Simulation summary

| crystal | symmetry | theory | remark | magnetic moment [μB per atom] |
|---|---|---|---|---|
| cubic HN3Zr4 | Pm-3m, No. 221 | DFT-r2SCAN | - | 0.00 |
| 1T''-NbTe2 | - | r2SCAN+rVV10 | - | 0.00 |
| NaSm3SiTe3S4 | P63 | DFT-HSE06 | 4f moments left out | 0.00 |
| monoclinic Sn2Te5Zn3 | Cm, No. 8 | r2SCAN+rVV10 | - | 0.00 |
| monoclinic Al2N4SnZn | Pc, No. 7 | DFT-r2SCAN | - | 0.00 |
| orthorhombic Fe4GeSiV2 | Pmmm, No. 47 | DFT-r2SCAN | - | 1.11 |
| rhombohedral Ga2GeTe2 | R3m, No. 160 | HSE06+D3 | - | 0.00 |
| monoclinic Al2I4La3 | P2_1/m, No. 11 | DFT-r2SCAN | - | 0.16 |
| trigonal Ca2S9Sc6 | P-31m, No. 162 | r2SCAN+rVV10 | - | 0.00 |
| rhombohedral Ru3SiTeZr2 | R3m, No. 160 | DFT-r2SCAN | - | 0.00 |
| hexagonal N2RuW | P6_3/mmc, No. 194 | r2SCAN+rVV10 | the magnetic order is undecided | 0.24 |
| monoclinic LuNdO6Sc2 | P2_1/m, No. 11 | DFT-r2SCAN | 4f moments left out | 0.00 |